Compound	System	Functional	Remark	Result
*SiHCl → *SiCl + *H over Rh(100)	-	optB88-vdW//rev-vdW-DF2	the same calculation in rev-vdW-DF2 missed its lab check; the saddle is mainly another motion than the bond's breaking	forward activation barrier from the adsorbed reactant 0.25 eV
*IrF₆ → *IrF₅ + *F over Ir(100)	-	RPBE//rev-vdW-DF2	-	forward activation barrier from the adsorbed reactant 0.04 eV; E_TS − E(gas-phase reactant) -1.00 eV
surface reaction AlH₂_ads → AlH_ads + H_ads on RuAl(110), Al/Ru termination	-	rev-vdW-DF2	this method missed its lab check	forward activation barrier from the adsorbed reactant 0.06 eV
Cl transfer to the surface (MoO₂Cl₂* → MoO₂Cl* + Cl*) on the Si-terminated Mo₃Si(110) slab with a preadsorbed Mo layer of 17.7 atoms nm⁻²	1.35 nm² of surface per periodic cell	rev-vdW-DF2	this method missed its lab check on clean surfaces' barriers; an adsorbed state may be short-lived; it may split as it lands	forward activation barrier from the adsorbed reactant 0.06 eV
CHCHCH* dissociation into C₂H₂* and CH* on the Co/Si-terminated CoSi₂(110) surface	-	RPBE//rev-vdW-DF2	the barrier may be too low, as DFT didn't follow the whole path; a much lower path may exist	forward activation barrier from the adsorbed reactant 2.24 eV
SiCl₄* → SiCl₃* + Cl* on Si-terminated C54-TiSi₂(111) with preadsorbed C₆H₆ at 1.7 nm⁻²	1.82 nm² of surface per periodic cell	optB88-vdW//rev-vdW-DF2	the same calculation in rev-vdW-DF2 missed its lab check on clean surfaces' barriers	forward activation barrier from the adsorbed reactant 0.57 eV; E_TS − E(gas-phase reactant) -0.12 eV
reaction Ru(PhEt)(chd)* → Ru(chd)* + PhEt* on Ru(10-15) precovered with 11.8 H per nm²	1.69 nm² cell, PhEt: ethylbenzene, chd: 1,3-cyclohexadiene	RPBE//rev-vdW-DF2	an adsorbate's ring lies on the surface, and has nearly left its metal; the barrier may be too high, as the path starts above the reactants' lowest state	forward activation barrier from the adsorbed reactant 0.35 eV
reaction HfH(cyclo[CCHCHCHCH])(NH)* → HfH(cyclo[CCHCHCHCH])* + NH* on Hf/N-terminated HfN(100)	-	RPBE//rev-vdW-DF2	-	forward activation barrier from the adsorbed reactant 2.22 eV
elementary step CH₃CH₂I* → CH₂CH₂I* + H* on (CH₃)₃CN-covered Mo(110) with 2.9 preadsorbed (CH₃)₃CN per nm²	1.75 nm² of surface per periodic cell	RPBE//rev-vdW-DF2	the barrier may be too high, as the path starts above the reactants' lowest state; the path may rise further; only an estimate, as no saddle converged; further bonds break past the saddle; the reactant is unbound in this method, so this means little	forward activation barrier from the adsorbed reactant 1.26 eV
reaction Ta((CH3)3CN)(N(CH3)2)2* → Ta((CH3)3CN)(N(CH3)2)* + N(CH3)2* on N-terminated ε-TaN(10-11)	-	rev-vdW-DF2	this method missed its lab check	forward activation barrier from the adsorbed reactant 0.95 eV
cyclo[CH(O)CHCHCHCHCH]* → cyclo[CCHCH(O)CHCHCH]* + H* on W(110)	-	r2SCAN+rVV10//rev-vdW-DF2	the same calculation in rev-vdW-DF2 missed its lab check	forward activation barrier from the adsorbed reactant 0.64 eV
reaction Ni(dmap)2* → Ni(dmap)* + dmap* on Ni/Si-terminated NiSi(111)	dmap: 1-dimethylamino-2-propoxide	rev-vdW-DF2	this method missed its lab check	forward activation barrier from the adsorbed reactant 0.27 eV; E_TS − E(gas-phase reactant) -4.44 eV